First-principles data

crystal & system & method & remark & result \\
\hline
splitting of surface-bound Si$_{2}$H$_{6}$ into 2 surface-bound SiH$_{3}$ fragments on rhodium(211) with a pre-existing chlorine coverage of 5.6 atoms per nm² & surface cell area 1.07 nm² & harmonic transition-state theory on optB88-vdW//rev-vdW-DF2 & the same calculation in rev-vdW-DF2 missed its lab check on clean surfaces' barriers; an adsorbed state may be short-lived; only a state on top of the layer, and a chemisorbed one may have been missed; it may split as it lands; the path may rise further; only an estimate, as no saddle converged & base-10 logarithm of the forward reaction rate constant in s⁻¹ at 200 °C 11.1; base-10 logarithm of the forward reaction rate constant in s⁻¹ at 300 °C 11.1; base-10 logarithm of the forward reaction rate constant in s⁻¹ at 400 °C 11.0 \\
reaction SiN(CH3)2* → N(CH3)2* + Si* on Sc/Si-terminated ScSi(010) (axes c < a < b) & - & harmonic transition-state theory on optB88-vdW//rev-vdW-DF2 & the same calculation in rev-vdW-DF2 missed its lab check on barriers & base-10 logarithm of the forward reaction rate constant in s⁻¹ at 200 °C 9.8; base-10 logarithm of the forward reaction rate constant in s⁻¹ at 300 °C 10.4; base-10 logarithm of the forward reaction rate constant in s⁻¹ at 400 °C 10.8; log10 of the reverse rate constant in s⁻¹ at 300 °C, per site at unit coverages 5.5 \\
the reaction CH3CH2OH* → CH3CH2O* + H* on Ru(0001) precovered with 1.3 dmpd per nm² & 1.59 nm² cell, dmpd: 2,4-dimethylpentadienyl & harmonic transition-state theory on optB88-vdW//rev-vdW-DF2 & the same calculation in rev-vdW-DF2 missed its lab check on clean surfaces' barriers & base-10 logarithm of the forward reaction rate constant in s⁻¹ at 200 °C 8.2; base-10 logarithm of the forward reaction rate constant in s⁻¹ at 300 °C 9.0; base-10 logarithm of the forward reaction rate constant in s⁻¹ at 400 °C 9.6; log10 of the reverse rate constant in s⁻¹ at 300 °C, per site at unit coverages 3.2 \\
decomposition of surface-bound CHCHCHCHCO to surface-bound CCHCHCHCO and hydrogen adatom on Pt(111) & - & harmonic transition-state theory on rev-vdW-DF2 & this method missed its lab check on barriers & base-10 logarithm of the forward reaction rate constant in s⁻¹ at 200 °C 8.1; base-10 logarithm of the forward reaction rate constant in s⁻¹ at 300 °C 9.1; base-10 logarithm of the forward reaction rate constant in s⁻¹ at 400 °C 9.7; log10 of the reverse rate constant in s⁻¹ at 300 °C, per site at unit coverages 7.3 \\
SiCl$_{2}$OCH(CH$_{3}$)$_{2}$* → SiClOCH(CH$_{3}$)$_{2}$* + Cl* on Si/Ti-terminated Ti$_{5}$Si$_{3}$(0001) & - & harmonic transition-state theory on optB88-vdW//rev-vdW-DF2 & the same calculation in rev-vdW-DF2 missed its lab check on barriers; the program warned about an electronic state; further bonds break past the saddle & base-10 logarithm of the forward reaction rate constant in s⁻¹ at 200 °C 3.8; base-10 logarithm of the forward reaction rate constant in s⁻¹ at 300 °C 5.4; base-10 logarithm of the forward reaction rate constant in s⁻¹ at 400 °C 6.6; log10 of the reverse rate constant in s⁻¹ at 300 °C, per site at unit coverages -6.5 \\
AlCl₃* → AlCl₂* + Cl* on F-precovered Al/Rh-terminated RhAl(110) (11.9 F/nm²) & lateral cell area: 1.01 nm² & harmonic transition-state theory on optB88-vdW//rev-vdW-DF2 & the same calculation in rev-vdW-DF2 missed its lab check on clean surfaces' barriers; the surface itself rearranges; the layer rearranges into a lower form than its reference; an adsorbed state may be short-lived; it may split as it lands; counts from the reactant's rearranged layer; may include a further rebuilding of the surface; may be too fast, as any rise to the separated fragments isn't counted & base-10 logarithm of the forward reaction rate constant in s⁻¹ at 200 °C 12.1; base-10 logarithm of the forward reaction rate constant in s⁻¹ at 300 °C 12.2; base-10 logarithm of the forward reaction rate constant in s⁻¹ at 400 °C 12.3 \\
reaction Ti(N(CH3)2)2(Cp)* → Ti(N(CH3)2)2* + (Cp)* on Si/Ti-terminated C54-TiSi2(131) (axes a < b < c) & - & harmonic transition-state theory on r2SCAN+rVV10//rev-vdW-DF2 & the same calculation in rev-vdW-DF2 missed its lab check on barriers & base-10 logarithm of the forward reaction rate constant in s⁻¹ at 200 °C -6.9; base-10 logarithm of the forward reaction rate constant in s⁻¹ at 300 °C -3.3; base-10 logarithm of the forward reaction rate constant in s⁻¹ at 400 °C -0.8; log10 of the reverse rate constant in s⁻¹ at 300 °C, per site at unit coverages -11.3 \\
reaction Mo(C6H6)2* + O* → Mo(cyclo[CCHCHCHCHCH])(C6H6)* + OH* on Mo(321) precovered with 10.8 O per nm² & surface cell area 1.67 nm² & harmonic transition-state theory on RPBE//rev-vdW-DF2 & includes a transfer of charge that depends on the cell, and is probably overstated; an adsorbed state may be short-lived; it may split as it lands; the barrier may be too high, as the path starts above the reactants' lowest state; may be too fast, as any rise to the separated fragments isn't counted & log10 of the forward rate coefficient in s⁻¹ per surface site at 200 °C, for unit coverages of the reactants -27.1; log10 of the forward rate coefficient in s⁻¹ per surface site at 300 °C, for unit coverages of the reactants -20.3; log10 of the forward rate coefficient in s⁻¹ per surface site at 400 °C, for unit coverages of the reactants -15.6 \\
decomposition of surface-bound CH$_{2}$CH(O)CCH to surface-bound CHCCH(CH)O and hydrogen adatom on Ir(100) & - & harmonic transition-state theory on r2SCAN+rVV10//rev-vdW-DF2 & the same calculation in rev-vdW-DF2 missed its lab check on barriers & base-10 logarithm of the forward reaction rate constant in s⁻¹ at 200 °C 9.8; base-10 logarithm of the forward reaction rate constant in s⁻¹ at 300 °C 10.4; base-10 logarithm of the forward reaction rate constant in s⁻¹ at 400 °C 10.9; log10 of the reverse rate constant in s⁻¹ at 300 °C, per site at unit coverages 6.8 \\
reaction Ta(N(CH3)2)5(NH2)* → Ta(HN(CH3)2)(N(CH3)2)4(NH)* on N-terminated ε-TaN(10-11) & - & harmonic transition-state theory on RPBE//rev-vdW-DF2 & only an estimate, as no saddle converged; further bonds break past the saddle & base-10 logarithm of the forward reaction rate constant in s⁻¹ at 200 °C -1.5; base-10 logarithm of the forward reaction rate constant in s⁻¹ at 300 °C 0.9; base-10 logarithm of the forward reaction rate constant in s⁻¹ at 400 °C 2.6; log10 of the reverse rate constant in s⁻¹ at 300 °C -5.3 \\
step in which adsorbed HfF$_{4}$ and adsorbed H react to give adsorbed HfF$_{3}$ and adsorbed HF on Hf/N-terminated HfN(100) & - & harmonic transition-state theory on rev-vdW-DF2 & this method missed its lab check on barriers; a lower path, on which other bonds change too, may exist; freeing the products takes more than this barrier; a lower minimum lies just before the saddle; only an estimate, as no saddle converged; a reactant or product has no intact minimum & log10 of the forward rate coefficient in s⁻¹ per surface site at 200 °C, for unit coverages of the reactants -15.3; log10 of the forward rate coefficient in s⁻¹ per surface site at 300 °C, for unit coverages of the reactants -10.2; log10 of the forward rate coefficient in s⁻¹ per surface site at 400 °C, for unit coverages of the reactants -6.6 \\
SiCl$_{3}$(ads) → SiCl$_{2}$(ads) + Cl(ads) on Ni-terminated δ-Ni$_{2}$Si(100) (axes b < a < c), Si-precovered at 13.4 nm⁻² & surface cell area 1.05 nm² & harmonic transition-state theory on optB88-vdW//rev-vdW-DF2 & the same calculation in rev-vdW-DF2 missed its lab check on clean surfaces' barriers; the surface itself rearranges; the barrier may be too high, as the path starts above the reactants' lowest state; the saddle has no imaginary mode on a rigid slab & base-10 logarithm of the forward reaction rate constant in s⁻¹ at 200 °C 5.6; base-10 logarithm of the forward reaction rate constant in s⁻¹ at 300 °C 6.8; base-10 logarithm of the forward reaction rate constant in s⁻¹ at 400 °C 7.6 \\
the reaction Zr(CH3CH(CH2)CH3)F3* → Zr(CH3C(CH2)CH3)F3* + H* on Al-terminated D023-ZrAl3(110) & - & harmonic transition-state theory on r2SCAN+rVV10//rev-vdW-DF2 & the same calculation in rev-vdW-DF2 missed its lab check on barriers; the barrier may be too low, as DFT didn't follow the whole path & base-10 logarithm of the forward reaction rate constant in s⁻¹ at 200 °C 10.2; base-10 logarithm of the forward reaction rate constant in s⁻¹ at 300 °C 10.7; base-10 logarithm of the forward reaction rate constant in s⁻¹ at 400 °C 11.2; log10 of the reverse rate constant in s⁻¹ at 300 °C, per site at unit coverages 10.1 \\
reaction Ni(iPr-dad)2* → Ni(iPr-dad)* + iPr-dad* on Ni/Si-terminated NiSi(111) precovered with 3.9 Cl per nm² & 1.54 nm² cell, iPr-dad: 1,4-diisopropyl-1,4-diazabutadiene & harmonic transition-state theory on rev-vdW-DF2 & this method missed its lab check on clean surfaces' barriers; includes a transfer of charge that depends on the cell, and is probably overstated; the search may have missed a lower arrangement of the layer; may be too fast, as any rise to the separated fragments isn't counted & base-10 logarithm of the forward reaction rate constant in s⁻¹ at 200 °C -5.0; base-10 logarithm of the forward reaction rate constant in s⁻¹ at 300 °C -1.7; base-10 logarithm of the forward reaction rate constant in s⁻¹ at 400 °C 0.6 \\
reaction Cu(cyclo[CCH2CH2CHCHCH2CH2CH])* → Cu* + cyclo[CCH2CH2CHCHCH2CH2CH]* on Al/Cu-terminated θ-CuAl2(101) & - & harmonic transition-state theory on r2SCAN+rVV10//rev-vdW-DF2 & the same calculation in rev-vdW-DF2 missed its lab check on barriers; the saddle has no imaginary mode on a rigid slab; the saddle is mainly another motion than the bond's breaking & base-10 logarithm of the forward reaction rate constant in s⁻¹ at 200 °C 9.8; base-10 logarithm of the forward reaction rate constant in s⁻¹ at 300 °C 10.1; base-10 logarithm of the forward reaction rate constant in s⁻¹ at 400 °C 10.4; log10 of the reverse rate constant in s⁻¹ at 300 °C, per site at unit coverages 8.9 \\
splitting of surface-bound C$_{2}$H$_{4}$ into 2 surface-bound CH$_{2}$ fragments on aluminum-terminated NiAl(100) & - & harmonic transition-state theory on r2SCAN+rVV10//rev-vdW-DF2 & the same calculation in rev-vdW-DF2 missed its lab check on barriers & base-10 logarithm of the forward reaction rate constant in s⁻¹ at 200 °C -3.7; base-10 logarithm of the forward reaction rate constant in s⁻¹ at 300 °C -0.7; base-10 logarithm of the forward reaction rate constant in s⁻¹ at 400 °C 1.4; log10 of the reverse rate constant in s⁻¹ at 300 °C, per site at unit coverages -4.8; log10 of the fraction of gas-phase collisions with the surface that lead to reaction at 300 °C -0.7 \\